Calculated properties

zinc-blende InP (F-43m), Co substituting for In, 1 in 16 by r2SCAN => lattice constant a 5.860 Å, mean distance from the doped site to its 4 nearest neighbours 2.298 Å, change in volume per atom -2.375 %
Cr3KO8 (P-1), neutral oxygen-site vacancy (site 2 of 3), calculated in a cell of 36 atoms by r2SCAN+rVV10 => net spin moment of the cell 11 μB, largest spin moment on one atom 2.391 μB
NiCa6As2 (P-62m) by PBEsol => lowest optical phonon at the zone centre (negative if imaginary) 81.03 cm⁻¹
AgPdLaCa (Pm) by r2SCAN => volume 26.1 Å³ per atom
SnZnCa (001) (Pnma), 11.9 Å thick by r2SCAN => surface energy 0.90 J/m²
MnAu5Al (P4/mmm) by PBEsol => lattice constant c 6.971 Å, density 14.76 g/cm³, mean distance from Al to its 8 nearest neighbours 2.578 Å
WNbTiN3 (P-6), neutral tungsten-site vacancy, calculated in a cell of 36 atoms by HSE06 (remark: doubtful: the average over energy may be far from the value at the Fermi level itself, and can even change the other way) => density of states within about 0.4 eV of the Fermi level 0.111 states/eV per atom
V5Sb4 (I4/m), molybdenum incorporated on the vanadium sublattice (12-fold site), 1 out of 15 by PBEsol => substitution energy 0.01 eV
GaNiIrMg (F-43m) by MACE-MPA-0 (machine-learned potential) => shear modulus (Hill average) 48.01 GPa, Young's modulus (Hill average) 130.3 GPa, elastic constant C11 179.2 GPa, elastic constant C12 138.8 GPa, elastic constant C44 84.55 GPa, Poisson's ratio (Hill average) 0.357
Y5Ir2Ga (Fmmm) by SOGGA => density of states within about 0.4 eV of the Fermi level 0.950 states/eV per atom
Ni2Cu3CoMn2 (Fmmm) by PBEsol => mean distance from Cu to its 12 nearest neighbours 2.513 Å
SnHf5Sb2 (101) (I4/mcm), 10.0 Å thick by r2SCAN => surface energy 1.28 J/m²
Ni2Co3RuTa2 (Cmmm) by PBEsol => formation energy -0.29 eV per atom
Pd3Pt2Fe4 (C2/m) by HSE12s => density of states within about 0.2 eV of the Fermi level 0.324 states/eV per atom, spin polarisation near the Fermi level -36.07 %, largest spin moment on one atom 3.616 μB
Sn2Ir2Ba (100) (P4/nmm), 9.1 Å thick by HSE06 => density of states within about 0.2 eV of the Fermi level 0.470 states/eV per atom
NbScHfB6 (P-6m2) by PET-MAD-S 1.6 (machine-learned potential) => shear modulus (Hill average) 195.1 GPa, Young's modulus (Hill average) 438.3 GPa, highest zone-centre vibration of the computed cell 737.8 cm⁻¹, energy of mixing from Sc2NbB6 and Hf2NbB6 in the P6/mmm structure -10.09 meV/atom, Poisson's ratio (Hill average) 0.123, longitudinal speed of sound in a polycrystal 7.893 km/s
MoMnGaC (P-3m1), (11-20) surface, 7.4 Å film by HSE06 => calculated band gap 0.00 eV
Si4CGe3 (P-4m2), phosphorus incorporated on the germanium sublattice (site 1 of 2), 1 out of 12 by BEEF-vdW (remark: doubtful: it includes the strain energy of another functional's geometry) => substitution energy -0.37 eV
ordered Cd0.875Zn0.125S (Amm2), indium incorporated on the cadmium sublattice (site 2 of 5), 1 out of 14 by LDA (remark: doubtful: it includes the strain energy of another functional's geometry) => substitution energy 0.65 eV
Ga2BaSi2 (Cmcm) by PBEsol => bulk modulus 59 GPa
rhombohedral Bi (R-3m), Sr substituting for Bi, 1 in 32 by MACE-MPA-0 (machine-learned potential) => substitution energy -1.00 eV
SrCaMg5Ag (Pm) by r2SCAN (remark: doubtful: the cell and its end members may not have kept one structure) => energy of mixing from SrCaAg6 and SrCaMg6 in the Pmm2 structure -24.20 meV/atom
Ga6PdRu5 (C2/m), cadmium incorporated on the gallium sublattice (next to 6 Ga, 1 Pd and 7 Ru), 1 out of 12 by PET-OMat-S (machine-learned potential) => substitution energy 1.62 eV
PtZr2Ge (P21/m) by PET-OMat-S (machine-learned potential) => volume 19.6 Å³ per atom
ordered ScTe0.5Se0.5 (R-3m) by r2SCAN => lattice constant a 4.001 Å, lattice constant c 19.78 Å
Ti3VC2 (P63/mmc), neutral N interstitial, 48-atom cell by LDA (remark: doubtful: the cells may differ in a second way, such as a distortion that only some of them made, so their differences needn't come from the stated change) => density of states within about 0.4 eV of the Fermi level 0.688 states/eV per atom
Pd4BaB (Pnma), silver incorporated on the palladium sublattice (11-fold site), 1 out of 16 by HSE06 => substitution energy 0.78 eV
Pd6VSb (P4/mmm), neutral interstitial carbon atom, 32-atom cell, chemical potentials of the pure elements by r2SCAN+D3(BJ)-ATM (remark: doubtful: it includes the strain energy of another functional's geometry) => formation energy 2.18 eV
V2Ta Laves phase (Fd-3m), calcium incorporated on the tantalum sublattice, 1 out of 8 by TM => density of states within about 0.4 eV of the Fermi level 1.385 states/eV per atom
InPtNd (P-62m) by v2-sregTM => density of states within about 0.2 eV of the Fermi level 0.915 states/eV per atom, spin polarisation near the Fermi level 22.47 %, largest spin moment on one atom 2.958 μB
Sc10As3Se3 (P31m), neutral scandium-site vacancy (5-fold site), 48-atom cell, chemical potentials of the pure elements by HSE06 (remark: doubtful: it includes the strain energy of another functional's geometry) => formation energy 1.27 eV
InAl2As3 (Pmn21), (100) surface, 12.3 Å film by PBEsol => ionization potential 5.21 eV